r2SCAN+rVV10 gives a Pt₅Gd₃(101̄1) slab (P6̄2m) a specific surface energy of 1.69 J/m^2.

DFT-r2SCAN gives the (111) surface of B33 HfPt (Cmcm) a specific surface energy of 1.73 J/m^2.

DFT-r2SCAN predicts that an Al₆Fe(100) slab (Cmcm) (spin-restricted) has a specific surface energy of 1.30 J/m^2.

DFT-r2SCAN predicts that the (11-24) surface of Mn2Si (P63/mmc) (remark: perhaps lowered by a distortion) has a specific surface energy of 1.65 J/m^2.

DFT-r2SCAN gives a Fe₂Mn₃Ge₃(112̄2) slab (P6₃/mcm) a specific surface energy of 1.30 J/m^2.

DFT-r2SCAN predicts that a Zn₁₈Mg₁₇CaSe₁₈S₁₈(112̄0) slab (P3m1) has a specific surface energy of 0.50 J/m^2.

DFT-r2SCAN predicts that a Rh₂BaSi₉(021) slab (C2/c) has a specific surface energy of 1.20 J/m^2.

DFT-r2SCAN gives a HfSc₂N₂(011̄5) slab (R3̄m) a specific surface energy of 1.44 J/m^2.

r2SCAN+rVV10 gives an In₃₂AuHg₇Se₂₄(010) slab (P1) a specific surface energy of 0.45 J/m^2.

DFT-r2SCAN predicts that a Ruddlesden-Popper Al₂La₂SrO₇(001) slab (I4/mmm) has a specific surface energy of 0.98 J/m^2.

r2SCAN+rVV10 gives an IrIn₃₁Te₁₆Se₃₂(201̄) slab (Cm) (remark: may be polar) a specific surface energy of 0.50 J/m^2.

DFT-r2SCAN gives a GaPO₄(011) slab (C222₁) a specific surface energy of 0.92 J/m^2.

DFT-r2SCAN gives a hexagonal RuZrAs(213̄1) slab a specific surface energy of 1.75 J/m^2.

DFT-r2SCAN gives a Ru₂SrO₆(101̄1) slab (P3̄1m) a specific surface energy of 0.88 J/m^2.

DFT-r2SCAN gives an ilmenite-type MnZnO₃(0001) slab a specific surface energy of 0.65 J/m^2.

DFT-r2SCAN gives a Cu₂Mg₄La(301) slab (P4₂/mnm) a specific surface energy of 1.00 J/m^2.

DFT-r2SCAN gives an AgZr₂Mg(001) slab (P4mm) a specific surface energy of 1.09 J/m^2.

DFT-PBEsol predicts that a Sc₃P₂S(103) slab (Immm) has a specific surface energy of 0.82 J/m^2.

DFT-r2SCAN predicts that an AlCu₅(101̄0) slab (P6̄2m) has a specific surface energy of 1.84 J/m^2.

r2SCAN+rVV10 predicts that a Pt₃La₄Te(101̄6) slab (P6₃/mmc) (remark: perhaps lowered by a distortion) has a specific surface energy of 1.04 J/m^2.

DFT-PBEsol predicts that a ZnTa₄B(100) slab (P4/mcc) has a specific surface energy of 2.60 J/m^2.

r2SCAN+rVV10 predicts that a Mg₁₅Ba₂Na₂(213̄1) slab (R3̄m) has a specific surface energy of 0.74 J/m^2.

DFT-r2SCAN predicts that a WTi₂B₂(111) slab (P4/mbm) has a specific surface energy of 3.27 J/m^2.

DFT-r2SCAN predicts that a CoFe₄Th(112̄1) slab (P6̄m2) has a specific surface energy of 1.99 J/m^2.